First-principles data

When ZnCuBa₂ in P6₃/mmc, #194 is calculated with r2SCAN meta-GGA, the volume per atom is 37.7 A^3/atom.
When a neutral Ru-on-Ta antisite defect in RuCrTa₂ in Fm-3m, #225 (32-atom cell) is calculated with HSE06 hybrid DFT, the DOS near E_F (about ±0.4 eV) is 0.242 states/eV per atom.
When Br substituting for Te in La3Te4 in I-43d (1 in 16) is calculated with r2SCAN meta-GGA, the substitutional energy is -0.02 eV.
We ran DFT-LDA on Te replacing I (site 2 of 3) in ZrI₂Cl in Amm2, #38 (1 in 16) and found that its calculated gap between the highest occupied and lowest unoccupied levels is 0.000 eV.
We ran DFT-LDA on a NbAgCs₂S₄(010) slab in Fddd, #70 (14.1 Å film) and found that its ionisation energy is 4.70 eV.
When O replacing N (site 4 of 6) in Al₃Ga₂ScN₆ in P3m1, #156 (1 in 18) is calculated with r2SCAN+rVV10, the substitutional energy is -0.57 eV.
We ran DFT-LDA on CuGa₁₄Te₁₉ in R3, #146 and found that its calculated largest E_g near the Fermi energy is 0.324 eV and its calculated gap between the highest occupied and lowest unoccupied levels is 0.000 eV.
When W replacing Zr in NiTi₂ZrSi₄ in Pm, #6 (1 in 4) is calculated with rVV10 (remark: doubtful: the average over energy may be far from the value at the Fermi level itself, and can even change the other way), the DOS near E_F (about ±0.4 eV) is 0.555 states/eV per atom.
We ran r2SCAN+D3(BJ) on an InCu₈(100) slab in I4/mmm, #139 (15.5 Å film) (remark: doubtful) and found that its DOS near E_F (about ±0.2 eV) is 0.344 states/eV per atom.
When an InSrP(100) slab in P4/nmm, #129 (8.6 Å film) is calculated with TM, the electron work function is 3.35 eV.
We ran DFT (PBEsol) on MgZn2HgSe2Te2 in Pm and found that its volume per atom is 27.7 A^3/atom.
When a dilithium sulfide(11-20) slab in P6₃/mmc, #194 (9.7 Å film) is calculated with HSE06@PBE, the ionisation energy is 5.76 eV.
We ran HSE06 hybrid DFT on an AlGaIn₂Te₄(100) slab in I-42m, #121 (4.1 Å film) and found that its surface energy per unit area is 0.18 J/m².
We ran r2SCAN meta-GGA on a neutral vacant La site in FeScLa₂O₆ in P-1, #2 (30-atom cell) (remark: not the ground state) and found that its largest atomic spin magnetic moment is 3.264 Bohr magnetons.
When a CoNb₂(101) slab in I4/mcm, #140 (9.6 Å film) is calculated with DFT (PBEsol), the surface energy per unit area is 2.85 J/m².
We ran HISS on AuPd₂Cr in P4/mmm, #123 (remark: doubtful: the run may have ended in a false, metastable or unconverged electronic or spin state) and found that its net magnetic moment μ is 1.08 μB/atom.